{"formula": "ZnMgO₂", "sg": "No. 156", "lab value": "Mg0.5Zn0.5O (alloy): band gap 4.5 eV (film)", "xc": "PW91", "theoretical largest energy gap near the Fermi level [eV]": 1.799, "theoretical E_LUMO − E_HOMO [eV]": 1.799}
{"formula": "AgCuAl2", "sg": "P4mm", "case": "(110) surface, 6.0 Å film", "xc": "GGA-PBEsol", "work function φ [eV]": 4.45}
{"formula": "fct PtFe (101)", "case": "thickness t = 17.5 Å", "xc": "GGA-PBE", "DOS within ~0.2 eV of EF [states/eV per atom]": 0.741, "spin polarisation near the Fermi level [%]": -50.69, "highest spin magnetic moment among all atomic sites [μ_B]": 3.058}
{"formula": "zinc-blende GaP", "sg": "F-43m", "lab value": "band gap 2.25 eV (zincblende, indirect)", "xc": "PBE0@PBE", "theoretical bandgap [eV]": 2.96}
{"formula": "Mo₃S₄Se₂", "case": "neutral Mo-site vacancy (VMo) (next to 3 S and 3 Se) in a sheet, 27-atom supercell", "xc": "GGA-PBEsol", "electron affinity (EA) [eV]": 5.28}
{"formula": "Zn₅S₃Se₂", "sg": "No. 8", "case": "Ga dopant on a Zn site (GaZn) (site 3 of 5), x_Ga = 6.67%", "xc": "GGA-PBE", "unit-cell edge length a [Å]": 13.12, "lattice constant b [Å]": 3.959, "c-axis length [Å]": 9.677, "⟨d⟩ from the doped site to its 4 NNs [Å]": 2.497, "relative variation of the volume per atom [%]": 1.716}
{"formula": "MnCoBaGe₂", "sg": "No. 43", "xc": "SevenNet-0 (machine-learned potential)", "cell volume per atom [A^3/atom]": 20.8}
{"formula": "Mo₃NbS₅Se₃", "sg": "No. 156", "case": "neutral Se on the S site (SeS) (site 3 of 5), 36-atom supercell", "xc": "LDA", "DOS within ~0.4 eV of EF [states/eV per atom]": 0.199}
{"formula": "fluorite CdF₂ (111)", "sg": "No. 225", "case": "thickness t = 15.6 Å", "lab value": "CdF2 (Fm-3m): ionisation energy 11.7 eV (photoemission threshold, UPS)", "xc": "rVV10", "ionisation energy [eV]": 8.35}
{"formula": "Zn₂HgCd₂Se₃S₂", "sg": "No. 8", "xc": "GGA-PBE", "theoretical density [g/cc]": 5.526, "⟨dNN⟩ [Å]": 2.500, "unit-cell edge length a [Å]": 13.74, "lattice constant b [Å]": 4.162, "c-axis length [Å]": 10.28, "cell angle beta (conventional cell) [°]": 118.8}
{"formula": "MnSe₂ (001)", "sg": "No. 205", "case": "thickness t = 5.8 Å", "xc": "GGA-PBEsol", "remark": "not the ground state", "surface formation energy [J m⁻²]": 0.59}
{"formula": "MgZnSe2", "sg": "P3m1", "case": "Ga substituting for Zn, 1 in 9", "xc": "GGA-PBEsol", "ΔE_sub [eV]": 1.03}